First-principles data

* rutile-structured TiO₂ with 1 gallium substituted for titanium and 1 interstitially incorporated hydrogen per 8 formula units, most stable configuration found, cell and ions fully relaxed, P1 symmetry, ideal rutile axes (a ≤ b): DFT-PBEsol (remark: not checked against measurements; undoped rutile TiO2 comes out much too soft; includes local shifts around the defects) avg. Ti polar shift ∥ a 0.042 angstrom, mean Ti polar displacement ⟨ub⟩ 0.018 angstrom, mean polar off-centring of titanium along the c axis 0.060 angstrom
* the aqueous cleavage of the Si-Br bond of Si(SiH3)3-Br (a cluster model of silicon after a halogen's etch) by HF, 2 further explicit waters, etchant at 1 mol/L, associative path: ωB97M-V/SMD//B3LYP-D4 (remark: this method missed its lab check) gas-phase electronic contribution to ΔG‡ at 25 °C 59.0 kJ/mol, continuum solvation contribution to ΔG‡ at 25 °C -78.8 kJ/mol, ΔZPVE term in ΔG‡ (25 °C) 10.8 kJ/mol, thermal enthalpy contribution to the Gibbs free energy of activation at 25 °C -2.0 kJ/mol, activation entropy term −TΔS‡ at 25 °C 54.8 kJ/mol
* clean Co(0001) surface, inhibitor layer of ethanol (bound by EtOH → C2H5O* + ½ H2), 1.47 nm² surface unit cell: r²SCAN+rVV10 (remark: this method missed its lab check on layers' densities and losses) reaction energy per molecule for raising the grafting density from 0 to 0.7 nm⁻² -1.08 eV, reaction energy per molecule for raising the grafting density from 0.7 to 1.4 nm⁻² -1.17 eV, reaction energy per molecule for raising the grafting density from 1.4 to 2 nm⁻² -0.92 eV, reaction energy per molecule for raising the grafting density from 2 to 2.7 nm⁻² -1.01 eV, reaction energy per molecule for raising the grafting density from 2.7 to 3.4 nm⁻² -0.75 eV, reaction energy per molecule for raising the grafting density from 3.4 to 4.1 nm⁻² -1.24 eV
* zinc-blende GaSb (F-43m), Mo on Ga's site: DD-RSH-CAM (remark: an unsure finite-size correction) emission FWHM at room temperature for hole capture in charge state -1 0.20 eV
* gas-phase reaction Al(CH3CH(CH3)O)(CH3)2 + Si(OCH3)(OSiH3)3 → Al(OSi(OSiH3)3)(CH3CH(CH3)O)(CH3) + C2H6, second reactant: a molecular model of a methoxy group; surface modeled: silica: ωB97X-D3(BJ) internuclear separation of the reacting Al–C bond in the first reactant 1.95 angstrom, Mayer bond order of the reacting Al-C bond in the first reactant 1.08, net charge on the Al atom in reactant 1 by Hirshfeld partitioning 0.61 e, C–O bond length (reacting bond, second reactant) 1.42 angstrom, C-O Mayer BO (reacting bond, reactant 2) 0.87, Hirshfeld charge on C in the second reactant -0.02 e
* bare (0001) surface of α-Al₂O₃, surface O atom (bonded to 2 Al, and to B of the adsorbate; 0.5 Å above the adsorbate-free surface's top heavy atom; one of 2 alike) beside reacted BCl3 (split into BCl2 (on Al and O) and Cl (on Al)), at a coverage of 0.73/nm²: r²SCAN on r²SCAN+rVV10 geometries (remark: other products may be lower) ground-state Bader charge of O -1.64 e, atoms-in-molecules (AIM) charge on O with the core vacancy present and its charge counted -0.95 e, highest minus lowest initial-state O 1s core-level shift (CLS) among like atoms 0.30 eV
* formation of SiF₂I* and an adsorbed iodine atom from SiF₂I₂* on silicon-terminated C49-type TiSi₂(021) (Miller indices for a < c < b): harmonic transition-state theory on r²SCAN+rVV10//rev-vdW-DF2 (remark: the same calculation in rev-vdW-DF2 missed its lab check on barriers) base-10 logarithm of the forward reaction rate constant in s⁻¹ at 200 °C 10.3, base-10 logarithm of the forward reaction rate constant in s⁻¹ at 300 °C 10.7, base-10 logarithm of the forward reaction rate constant in s⁻¹ at 400 °C 11.0, log10 of the fraction of gas-phase collisions with the surface that lead to reaction at 300 °C -2.8
* PtAl₂ (platinum dialuminide) (Fm3̄m, #225), V_Al–N complex, 4-fold Al-coordinated N, one Pt transferred from the Pt to the Al sublattice, relative to the defect-free host, chemical potentials from gaseous N₂ and pure Al: PBEsol on rescaled r²SCAN geometries (remark: not checked against measurements) solution energy without ZPE correction 2.46 eV, solution energy including r2SCAN zero-point energy 2.47 eV
* OH-terminated amorphous SiO₂ (4.1 OH nm⁻²), reaction C11H19O2* + H2 → Hthd + H* at a full inhibitor layer of 2,2,6,6-tetramethyl-3,5-heptanedione (enol) (bound by Hthd + OH* → C11H19O2* + H2O; 1.4 per nm²), A = 1.45 nm², P = 10 Pa: transition-state theory on optB88-vdW//r²SCAN+rVV10 (remark: r2SCAN+rVV10 missed its lab check on layers' densities and losses; one patch of a glass that a learned potential made; the reference surface relaxed to a lower form; the slab has a lower form) Arrhenius activation energy of the surface reaction starting from the adsorbed state at 250 °C 1.97 eV, log10 of the first-order rate constant for reaction of the adsorbed species, in s⁻¹, at 250 °C -8.0, log10 of the rate constant of the reverse reaction in s⁻¹ at 250 °C 0.4, activation energy from the local Arrhenius slope for gaseous product desorption at 250 °C 1.09 eV, log10 of the rate coefficient for desorption of the gaseous product in s⁻¹ at 250 °C 7.4, log10 of the reaction probability per surface collision at 250 °C -21.5
* BaCuBi (P63/mmc), r2SCAN structure: DFT-PBEsol (remark: without dispersion, so weakly bound layers or chains may lie too far apart; its Fermi surface is small, so slight doping could change this greatly; it has a gap, or nearly one, in some functional, so may be no metal) mean Fermi velocity vF 3.35 ×10⁵ m/s
* germanium dangling bond back-bonded to three germanium atoms near the interface of HfO₂ with Ge(001), 0.7 Å into the Ge from interface 2, the lower (001) face of Ge against HfO2, total charge +1, reaction: Ge-H + H in a bond of the channel → bare Ge + H2: DFT (r2SCAN) (remark: one path at one site in one model; an end point may not be fully relaxed; may include a change elsewhere in the stack; more than one step, with one saddle converged; the reactants have a lower arrangement; not checked against measurements) ETS − EIS 0.91 eV
* amorphous InGaO_x (In/Ga = 1/1), O atom (of a hydroxyl; neighbours Ga at 1.86 Å (which has 4 O), In at 2.14 Å (5 O); H at 1.038 Å; 1.04 Å from the defect) at interstitial H (charge +1; as a hydroxyl; nearest metals Ga at 2.4 Å, In at 2.7 Å, Ga at 2.8 Å, In at 2.9 Å and In at 3.1 Å): LAK with a full core hole on r²SCAN geometries (remark: such values missed their lab check; a learned potential made the glass; includes a lasting rearrangement of the glass) O K-edge XAS onset shift vs. the same atom in the defect-free structure 1.62 eV, shift in the center of gravity of the O K-edge absorption relative to the same atom without the defect 1.39 eV